Simulation summary

Within PBE0-D3(BJ)//ωB97X-D3(BJ), the gas-phase DEA reaction e⁻ + WF → W⁻ + F (remark: not checked against measurements) is found to have a thermodynamic energy threshold E_thr at 0 K of 4.49 eV.

the gas-phase dissociative ionization e⁻ + Si(NH2)3 → Si(NH2)2 + NH2⁺ + 2 e⁻ was studied in r2SCAN-D4//ωB97X-D3(BJ) (remark: not checked against measurements), where its thermodynamic energy threshold E_thr at 0 K equals 13.59 eV.

the gas-phase ion-pair formation e⁻ + ZrCl4(NMe3) → ZrCl3(NMe3)⁺ + Cl⁻ + e⁻ was studied in B2GP-PLYP-D3(BJ)//ωB97X-D3(BJ) (remark: not checked against measurements), where its thermodynamic energy threshold E_thr at 0 K equals 6.92 eV.

Within B2GP-PLYP-D3(BJ)//ωB97X-D3(BJ), the gas-phase dissociative ionization e⁻ + Zn(tBu)2 → Zn(tBu) + tBu⁺ + 2 e⁻ (remark: not checked against measurements) is found to have a thermodynamic energy threshold E_thr at 0 K of 9.07 eV.

Within PBE0-D3(BJ)//ωB97X-D3(BJ), the gas-phase ion-pair formation e⁻ + WO2Et2 → W(O)Et2⁺ (rearranged) + O⁻ + e⁻ (remark: not checked against measurements) is found to have a thermodynamic energy threshold E_thr at 0 K of 12.52 eV.

dissociative electron attachment to gas-phase RuH₂F₂ yielding F⁻ and RuH₂F was studied in ωB97M-V//ωB97X-D3(BJ) (remark: not checked against measurements; a species has a lower, rearranged form), where its thermodynamic energy threshold E_thr at 0 K equals 1.39 eV.

the electron-induced dipolar dissociation of gaseous BBrI into Br⁻ and BI⁺ was studied in r2SCAN-D4//ωB97X-D3(BJ) (remark: not checked against measurements), where its thermodynamic energy threshold E_thr at 0 K equals 8.94 eV.

the gas-phase dissociative ionization e⁻ + SiH2(SMe2) → SiH2⁺ + Me2S + 2 e⁻ was studied in CCSD(T)//ωB97X-D3(BJ) (remark: not checked against measurements), where its thermodynamic energy threshold E_thr at 0 K equals 10.19 eV.

Within r2SCAN-D4//ωB97X-D3(BJ), the gas-phase dissociative electron attachment e⁻ + InH2(NHtBu) → InH(NHtBu)⁻ + H (remark: not checked against measurements) is found to have a thermodynamic energy threshold E_thr at 0 K of 1.38 eV.

the gas-phase ion-pair formation e⁻ + IrClBr2 → IrClBr⁺ + Br⁻ + e⁻ was studied in PBE0-D3(BJ)//ωB97X-D3(BJ) (remark: not checked against measurements; a ground state's spin is unsure), where its thermodynamic energy threshold E_thr at 0 K equals 8.48 eV.

Within PBE0-D3(BJ)//ωB97X-D3(BJ), the gas-phase dissociative ionization e⁻ + TaOCl3 → TaOCl2⁺ + Cl + 2 e⁻ (remark: not checked against measurements) is found to have a thermodynamic energy threshold E_thr at 0 K of 13.50 eV.

the electron-induced dipolar dissociation of gaseous GeBrI₂ into Br⁻ and GeI₂⁺ was studied in PBE0-D3(BJ)//ωB97X-D3(BJ) (remark: not checked against measurements), where its thermodynamic energy threshold E_thr at 0 K equals 7.38 eV.

Within r2SCAN-D4//ωB97X-D3(BJ), the gas-phase dissociative electron attachment e⁻ + SnMe3(OSiH3) → SnMe2(OSiH3) + CH3⁻ (remark: not checked against measurements) is found to have a thermodynamic energy threshold E_thr at 0 K of 2.78 eV.

Within ωB97M-V//ωB97X-D3(BJ), the gas-phase dissociative electron attachment e⁻ + ZrCpF → ZrCp + F⁻ (remark: not checked against measurements; a ground state's spin is unsure) is found to have a thermodynamic energy threshold E_thr at 0 K of 3.60 eV.

the electron-attachment-induced fragmentation of vapor-phase SeCl₃ into SeCl₂⁻ and neutral Cl was studied in CCSD(T)//ωB97X-D3(BJ) (remark: not checked against measurements), where its thermodynamic energy threshold E_thr at 0 K equals -1.42 eV.

the gas-phase dissociative electron attachment e⁻ + AlH2(NEtMe) → AlH2 + NEtMe⁻ was studied in CCSD(T)//ωB97X-D3(BJ) (remark: not checked against measurements), where its thermodynamic energy threshold E_thr at 0 K equals 3.47 eV.